First-principles data

| Compound | Space group | Case | Method | Remark | Result | experimental value |
|---|---|---|---|---|---|---|
| CsGeBrCl2 | P4/mmm | - | PBEsol | - | elastic tensor component C13 10.36 GPa; elastic tensor component C33 62.46 GPa; elastic tensor component C44 9.91 GPa; ν (Hill average) 0.272; longitudinal sound speed in the polycrystalline material 3.569 km/s; aggregate shear-wave velocity VS 1.998 km/s | - |
| ordered Tl₂Ge₀.₅Sn₀.₅F₆ | P3̄m1, trigonal | - | MACE-MPA-0 (machine-learned potential) | without LO-TO splitting | top zone-centre optical mode 540 1/cm | - |
| Te₂O₃Se₃ | Cmm2, orthorhombic | at 4 GPa | r2SCAN+rVV10 | - | calculated electronic band gap 0.0 eV | - |
| SnSSe | - | freestanding sheet | PBEsol | - | electron effective mass 0.34 m_0 | - |
| Al₆WTi | C2/m, monoclinic | - | PBE | - | density of states within about 0.2 eV of the Fermi energy 0.243 states/eV per atom | - |
| wurtzite GaN | P63mc | - | HSE06@PBE | - | calculated electronic band gap 3.1 eV | band gap = 3.4 eV (2H) |
| La3GaN4 | Pm-3m | - | MACE-MPA-0 (machine-learned potential) | without LO-TO splitting | top zone-centre optical mode 269 1/cm | - |
| Al₃Pt₂ | P3̄m1, trigonal | -1.6% biaxial strain in the (0001) plane | MEAM (force field) | - | volume 16 Å3/atom | - |